Simulation summary

compound & space group & theory & V/N [Å³/atom] \\
\hline
TiCuGaAl & Pmmm & LDA & 13.7 \\